Comparing methods with experiment: density

RbBrO4 (Pnma): experiment: 3.68 g/cm³ (298 K) | calculated: HSE06 3.301 g/cm³; r²SCAN 3.51 g/cm³
KFeS2 (C2/c): experiment: 2.563 g/cm³; 2.56 g/cm³; 2.663 g/cm³ (pore-free reference density); 2.66 g/cm³ (X-ray density, X-ray diffraction) | calculated: PBEsol 2.896 g/cm³; PBE 2.36 g/cm³; HSE06 2.5 g/cm³; r²SCAN+rVV10 2.74 g/cm³; r²SCAN 2.64 g/cm³
CeNiSi2 (Cmcm): experiment: 6.12 g/cm³ (CeNiSi2 type, X-ray density, X-ray diffraction) | calculated: r²SCAN 6.25 g/cm³; r²SCAN+rVV10 6.28 g/cm³; PBE 6.23 g/cm³
Cu2HgSiTe4 (I-42m): experiment: 6.551 g/cm³ (stannite, 300 K, X-ray); 6.5416 g/cm³ (tetragonal, calculated from X-ray cell) | calculated: HSE06+D3 6.73 g/cm³
Mn5Si3 (P63/mcm): experiment: 6.02 g/cm³ (hexagonal, theoretical density) | calculated: PBEsol 6.77 g/cm³; HSE06 5.43 g/cm³; PBE 6.46 g/cm³; r²SCAN 6.816 g/cm³
MnGeN2 (Pna21): experiment: 5.388 g/cm³ (MgGeN2 type, orthorhombic, calculated from unit cell); 5.15 g/cm³ (MgGeN2 type, orthorhombic, hydrostatic displacement in CCl4) | calculated: derived from the RPA on the volume (on r²SCAN's orbitals) 5.37 g/cm³; r²SCAN 5.46 g/cm³; HSE06 5.41 g/cm³; r²SCANh 5.45 g/cm³; PBEsol 5.63 g/cm³
nickelskutterudite (NiAs3) (Im-3): experiment: 6.43 g/cm³ (skutterudite); 6.4286 g/cm³ (300 K); 6.5 g/cm³ (chloanthite) | calculated: r²SCAN 6.5 g/cm³; PBEsol 6.591 g/cm³; r²SCAN+rVV10 6.57 g/cm³
2-MnP4: experiment: 4.065 g/cm³ (triclinic 2-layer (2L), 298 K, X-ray density) | calculated: PBEsol 4.191 g/cm³; r²SCAN+rVV10 4.12 g/cm³; r²SCAN 4.1 g/cm³; PBE 4.055 g/cm³; HSE06 4.166 g/cm³
FeV2O4 (Fd-3m): experiment: 4.89 g/cm³ (spinel, X-ray density) | calculated: r²SCAN+U 4.83 g/cm³; r²SCAN+U+rVV10 4.87 g/cm³; PBE 4.95 g/cm³; HSE06+D3 5.01 g/cm³; r²SCAN 5.01 g/cm³
CsPbCl3 (Pnma): experiment: 4.24 g/cm³ (orthorhombic, 298 K) | calculated: LDA 4.908 g/cm³; PBEsol 4.577 g/cm³; r²SCAN+rVV10 4.56 g/cm³
α-CsCl (Pm-3m): experiment: 3.988 g/cm³ (CsCl type); 3.97 g/cm³ (cubic) | calculated: r²SCAN0 3.98 g/cm³; PBE 3.76 g/cm³; PBE0 3.86 g/cm³; PBEsol 4.152 g/cm³; r²SCAN 3.94 g/cm³
CrCl3·6H2O (R-3c): experiment: 1.79 g/cm³ ([Cr(H2O)6]Cl3 isomer) | calculated: r²SCAN+U+rVV10 1.89 g/cm³